crystal; symmetry; case; functional; result
Hf2CS; R3m; -; DFT (PBEsol); "N(E) within ~0.4 eV of E_F 0.147 states/eV per atom; G_H 137.8 GPa; E_VRH 332.9 GPa; elastic stiffness constant C11 352.1 GPa; elastic stiffness constant C12 88.43 GPa; elastic stiffness constant C13 118.0 GPa"
intermetallic SrMg₁₁Pt; No. 2; neutral strontium on the magnesium site (next to 8 Mg and 2 Pt), 26-atom simulation cell; LAK; N(E) within ~0.4 eV of E_F 0.453 states/eV per atom
intermetallic Fe₆Co₄PdNi; No. 99; manganese on the cobalt site (next to 5 Co and 8 Fe), x_Mn = 25%; v2-sregTM; "N(E) within ~0.4 eV of E_F 0.843 states/eV per atom; spin polarization around the Fermi energy -42.06 %; cell spin magnetic moment 23.17 μB; maximum spin magnetic moment on a single atom 2.899 μB"
CsCuF₃ (cesium copper fluoride); No. 140; neutral fluorine vacancy (6-fold site), 30-atom simulation cell; r2SCAN meta-GGA; N(E) within ~0.4 eV of E_F 0.247 states/eV per atom
Zr₄AlAs (zirconium aluminum arsenide); No. 124; neutral arsenic vacancy, 24-atom simulation cell; DFT (PBEsol); N(E) within ~0.4 eV of E_F 0.847 states/eV per atom
intermetallic CrRu₂Zn; No. 123; magnesium on the zinc site, x_Mg = 12.5%; r2SCAN meta-GGA; "N(E) within ~0.4 eV of E_F 0.804 states/eV per atom; spin polarization around the Fermi energy 47.37 %; maximum spin magnetic moment on a single atom 1.711 μB"
intermetallic LaZnAl; No. 62; -; r²SCAN+SOC; N(E) within ~0.4 eV of E_F 0.499 states/eV per atom
CaCuO₂ (calcium copper oxide); No. 65; -; WC; N(E) within ~0.4 eV of E_F 0.332 states/eV per atom
SrTa₂Nb₂O₆ (strontium tantalum niobium oxide); No. 123; neutral oxygen vacancy (2-fold site), 33-atom simulation cell; DFT (PBEsol); N(E) within ~0.4 eV of E_F 0.315 states/eV per atom
ScNi₂P₂ (scandium nickel phosphide); No. 139; -; DFT (PBEsol); N(E) within ~0.4 eV of E_F 0.345 states/eV per atom
AsP; P21/m; -; PBEsol+D3(BJ); N(E) within ~0.4 eV of E_F 0.182 states/eV per atom
intermetallic BaMgAl₂; No. 12; -; AM05; N(E) within ~0.4 eV of E_F 0.704 states/eV per atom
RhSb₃S₈; No. 166; -; LAK; N(E) within ~0.4 eV of E_F 0.399 states/eV per atom
Ge2SiC; Pm; In substituting for Si (next to 3 C), 1 in 6; DFT-LDA; N(E) within ~0.4 eV of E_F 0.096 states/eV per atom
Ni₃Bi₂Se₂ (nickel bismuth selenide); No. 199; neutral nickel on the selenium site, 28-atom simulation cell; SCAN; N(E) within ~0.4 eV of E_F 0.458 states/eV per atom
SrCaIr4In4; Cmmm; -; r2SCAN meta-GGA; "N(E) within ~0.4 eV of E_F 0.470 states/eV per atom; SrIr₂In₂–CaIr₂In₂ mixing energy (I4/mmm endmembers as reference) 1.023 meV per atom"
PtPdAgB (platinum palladium silver boride); No. 160; neutral boron vacancy, 28-atom simulation cell; DFT (PBEsol); N(E) within ~0.4 eV of E_F 0.308 states/eV per atom
TaW₄N₅ (tantalum tungsten nitride); No. 8; -; DFT (PBEsol); N(E) within ~0.4 eV of E_F 0.447 states/eV per atom
In3AlAsSb3; P3m1; neutral As-on-Sb antisite (site 1 of 3), 32-atom cell; DFT (PBEsol); N(E) within ~0.4 eV of E_F 0.068 states/eV per atom
Zr2MnZn; P4/mmm; -; r²SCAN-L; N(E) within ~0.4 eV of E_F 0.902 states/eV per atom
intermetallic WCrMn₄; No. 216; -; HSE06 hybrid DFT; N(E) within ~0.4 eV of E_F 0.887 states/eV per atom
intermetallic Ca₂Pt₂In₃Sn; No. 8; zinc on the indium site (next to 5 Ca, 3 In, 3 Pt and 1 Sn), x_Zn = 16.7%; HSE06 hybrid DFT; N(E) within ~0.4 eV of E_F 0.319 states/eV per atom
Y₂Sb (yttrium antimonide); No. 139; -; r2SCAN meta-GGA; N(E) within ~0.4 eV of E_F 1.003 states/eV per atom
intermetallic Sc₃PtNi₂; No. 123; lutetium on the scandium site (8-fold site), on 1 of 12 sublattice sites; mBEEF; N(E) within ~0.4 eV of E_F 0.619 states/eV per atom